DFT results

| Crystal | Space group | Case | Method | Remark | Result |
|---|---|---|---|---|---|
| hafnium zirconium nitride Hf3ZrN2 | P-3m1, No. 164 | neutral nitrogen self-interstitial (N_i), 36-site supercell | r2SCAN+SOC | - | density of states within about 0.4 eV of the Fermi level 0.507 states/eV per atom |
| lanthanum lead iodide La2PbI2 | R-3m, No. 166 | - | HSE06+D3 | - | volume 41 Å³ per atom |
| calcium platinum nitride CaPtN | P4_2/mmc, No. 131 | neutral calcium-site vacancy (V_Ca), 24-site supercell | hybrid DFT (HSE06) | doubtful | density of states within about 0.4 eV of the Fermi level 0.261 states/eV per atom |
| lanthanum aluminum silicide La2AlSi | - | thin (110)-oriented layer, around 10 Å in thickness, indices relative to the ordered structure's axes, outermost La exchanged for Y | DFT (PBEsol) | - | mean distance to the nearest neighbour 2.757 Å; height between the outermost atoms 8.940 Å; distance from a replaced site to the nearest atom of the rest of the film 2.850 Å |
| In2Si2O7 (indium disilicate) | C2/m, No. 12 | niobium replacing silicon (Nb_Si), dopant: Nb, 25% | DFT (r2SCAN) | - | lattice constant a 6.650 Å; lattice constant b 8.748 Å; lattice constant c 4.902 Å; mean distance from the doped site to its 4 nearest neighbours 1.902 Å; change in volume per atom 5.856 % |
| beryllium cadmium oxide BeCdO2 | I-42d, No. 122 | (110) surface, 8.2 Å thick | optB86b-vdW | - | electron affinity 4.3 eV |
| W2Nb2S7Te | P3m1, No. 156 | scandium replacing tungsten (Sc_W) (site 2 of 2), 1 out of 6 | PET-MAD-S 1.6 (machine-learned potential) | doubtful: it includes the strain energy of another functional's geometry | substitution energy -1.3 eV |
| Sr-Ca-La compound Sr2Ca4La | P3m1, No. 156 | (11-20) surface, 7.8 Å thick | DFT (PBEsol) | - | density of states within about 0.2 eV of the Fermi level 1.590 states/eV per atom |
| La-Ni-Cu compound La3NiCu3 | P-1, No. 2 | - | DFT (r2SCAN) | - | density of states within about 0.4 eV of the Fermi level 0.718 states/eV per atom |
| open-framework silicon (Si24) | Cmcm, No. 63 | substitutional selenium atom (Se_Si) (site 1 of 3), 1 out of 36 | DFT (LDA) | doubtful | net spin moment of the cell 0.000 μB |
| Zn3GaAlN4 | Cc | - | DFT (r2SCAN) | - | lattice constant a 14.27 Å; lattice constant b 6.442 Å; lattice constant c 5.643 Å; β of the conventional cell 100.8 ° |
| WSiC2 | R3m, No. 160 | (11-20) surface, 4.6 Å thick | DFT (PBEsol) | - | surface energy 2.2 J/m² |